Calculated properties

* cluster of 4 In atoms on the bare AlN(10-10) surface, most stable three-dimensional or standing geometry: r²SCAN+rVV10 min. d(In–In), intracluster 2.88 Å, closest contact with a surface N atom 2.25 Å, total Bader charge of the cluster 0.56 e, sum of the Hirshfeld spin moments of the cluster atoms 0.0 μB, adhesion energy relative to the free cluster frozen in its supported geometry (positive = bound) 5.00 eV
* rearranged form of amorphous Al2O3 with F, after replacing 2.7 O per nm² by 2 F each, reaction O(surface) + 2 HF(g) → 2 F(surface) + H2O(g), 1.11 nm² cell: HSE06//r²SCAN+rVV10 (remark: not checked against measurements; one patch of a glass that a learned potential made) average reaction energy from zero to this coverage -1.47 eV, mean ΔE_rxn from 1.8 nm⁻² up to this coverage -1.58 eV
* a-InGaZnO (In:Ga:Zn = 1:1:4), Ga atom (bonded to 4 O at 1.82 to 1.88 Å), undefected host, quenched structure no. 1: HSE06 on r²SCAN geometries (remark: such values missed their lab check; a learned potential made the glass) gallium-71 quadrupolar coupling C_Q 16.6 MHz
* gas-phase reaction GeMe3(OAc) → GeMe3 + OAc: PBE0-D3(BJ) (remark: not checked against measurements) bond dissociation enthalpy at 298 K 410.7 kJ mol⁻¹, entropy of reaction at 298 K and 1 bar 186 J/(mol K)
* low-density a-InGaZnO4 model with ρ = 5.24 g·cm⁻³, O atom (bonded to 3 In and 1 Ga; 2.68 Å from the defect) at an O vacancy holding two H (charge +2; as one H on metal and a hydroxyl; the missing O was bonded to 2 In and 1 Ga; nearest metals Ga at 1.8 Å, In at 2.3 Å, In at 2.4 Å, Ga at 3.2 Å and In at 3.4 Å): r²SCAN (remark: not checked against measurements; a learned potential made the glass; without the cell's charged background, about 0.2 eV higher per unit of positive charge; with the core hole its sign may differ) O 1s binding energy shift without final-state effects, relative to the O average in the defect-free film 0.64 eV, initial-state ΔBE(O 1s) vs. the same atom without the defect 0.53 eV
* SiCl3I* → SiCl2I* + Cl* step on ruthenium/silicon-terminated CsCl-type RuSi(110): r²SCAN+rVV10//rev-vdW-DF2 (remark: not checked against measurements) reaction energy for separately adsorbed reactants and products -1.15 eV
* beta-gallium oxide (C2/m, monoclinic), interstitial argon atom (Ar(i)): HSE06 (remark: the carriers may be the host's own; a lower state may be missing; this method missed its lab check) q_min (lowest stable charge state) 0.00 e
* zinc-blende Si0.5Ge0.5, fluorine–vacancy complex (F(i)–V(Ge)), an ordered alloy, charge -1, spin 1, about Cs symmetry, nucleus: Si with 4 Ge at 2.40 to 2.41 Å, 2.41 Å from the atom with the most spin, mean of 2 alike: HSE06 net unpaired spin inside the atomic Voronoi polyhedron 0.052 electrons, integrated s spin density inside the atomic PAW sphere 0.003 electrons, net p-electron spin within the atom's projector augmented-wave sphere 0.013 electrons, atomic d spin population ρd (PAW sphere) 0.003 electrons
* HO2⁻ oxidation of the germanium–hydrogen bond of GeH3-H in aqueous medium, one-step oxidation pathway at c_etchant = 1 M, model with 3 additional explicit H₂O: r²SCAN-D4/SMD//B3LYP-D4 (remark: this method missed its lab check) Gibbs energy change ΔG for forming the prereaction complex from the separated reactants at 25 °C 18.5 kJ mol⁻¹, Gibbs energy of the transition state relative to the separated reactants (Ge-O forms, H-O forms, Ge-H breaks, O-O breaks and H transfer, 25 °C) 85.6 kJ/mol, Gibbs free energy of the product complex relative to the separated reactants at 25 °C -341.6 kJ mol⁻¹
* Ta substituting for Hf at the 180° domain wall on (100) in ferroelectric orthorhombic (Pca2_1) HfO2, DW type: tetragonal pattern conserved with no polar-layer offset, charge: +1, defect position in nonpolar parent cell: (0, 0, 0), DW area per defect: 51 Å²: HSE06 on r²SCAN+rVV10 geometries (remark: not checked against measurements; uncorrected for its images' field, which can attract the wall) magnitude of the energy change of the defect from one domain to the other 0.005 eV
* W(110) (clean surface), HfCl4 adsorbed on a full inhibitor layer of bis(dimethylamino)dimethylsilane (bound by SiMe2(NMe2)2 → SiC4H12N* + C2H6N*; 1.3 per nm²), 1.48 nm² of surface per supercell: rev-vdW-DF2//r²SCAN+rVV10 (remark: not checked against measurements; it binds more strongly between the inhibitors) adsorption energy of the intact molecule, negative when bound -0.36 eV
* substitution of Br⁻ for H2O in [Cu(H2O)4]⁺ to form [CuBr(H2O)3] in aqueous solution: r²SCAN-D4/SMD//B3LYP-D4 with 12 explicit outer waters (remark: the same calculation in ωB97M-V/SMD missed its lab check; the method's mean absolute error on like measurements is 1.9 log units) log10 K_assoc at T = 25 °C 4.7
* gaseous InH2(OEt), name: ethoxodihydridoindium: PBE0-D3(BJ)//ωB97X-D3(BJ) (remark: not checked against measurements) VIE 9.31 eV, adiabatic ionization energy (AIE) 8.46 eV, vertical electron affinity (VEA) 0.19 eV, AEA 0.74 eV, vertical detachment energy of the anion 1.54 eV
* silicon, indium–vacancy pair (V(Si)–In(Si)), most stable configuration of each charge state: HSE06 trace of the relaxation volume tensor for q = +1, EF at the VBM -11.6 Å³, defect relaxation volume in charge state +1 at EF = E_CBM -14.4 Å³, change in formation energy per unit tensile biaxial strain in the (001) plane for charge state +1 with the Fermi level at the valence band maximum 89 meV/%, strain sensitivity of the defect formation energy under [110] uniaxial tensile stress, signed minimum over orientations (q = +1, Fermi level at VBM) -1 meV/%, maximum strain derivative of the defect formation energy over orientations, uniaxial tension along [110], charge state +1, Fermi level at the VBM 84 meV/%
* (0001)-oriented 4H-SiC in which every outermost silicon atom carries one hydrogen atom, etch step (*C)2SiH2 + H(g) → (*C)SiH3 + *C• (H• breaking the Si-C back bond, from the Si side; once the site has reacted with 1 H2), simulation box with 0.98 nm² in-plane area: RPBE//r²SCAN+rVV10 (remark: r2SCAN+rVV10 missed its lab check on barriers; a lower path may exist; on the hexagonally stacked one of this polytype's two terraces; other bonds change too; semilocal DFT tends to lower or remove radicals' barriers) reverse barrier 0.45 eV
* H2O on N/Ti-terminated TiN(100): detailed balance with unit sticking on rev-vdW-DF2 (remark: this method missed its lab check on binding energies) log10 k_des (s⁻¹) at 200 °C 9.5, log10 k_des (s⁻¹) at 300 °C 10.4, log10 k_des (s⁻¹) at 400 °C 11.1